amorphous InGaZnO<sub>4</sub>, O atom (bonded to 4 Zn; 3.76 Å from the defect) at interstitial H (charge +1; as a hydroxyl; nearest metals Zn at 2.4 Å, In at 2.7 Å, In at 2.9 Å, Zn at 2.9 Å and In at 2.9 Å) | HSE06 on r²SCAN geometries (remark: such values missed their lab check; a learned potential made the glass; includes a lasting rearrangement of the glass) | quadrupole coupling C_Q of ¹⁷O 5.21 MHz